Computed values

amorphous In-Zn oxide (In:Zn = 1:2), In atom (bonded to 5 O; 3.64 Å from the defect) at interstitial H (charge -1; as H on metal; nearest metals Zn at 1.6 Å, Zn at 1.7 Å, Zn at 3.2 Å, Zn at 3.2 Å and Zn at 3.2 Å) / LAK on r2SCAN geometries (remark: such values missed their lab check, which had only other elements; a learned potential made the glass; usually not the lowest form at this charge) / indium-115 quadrupolar coupling C_Q: -276 MHz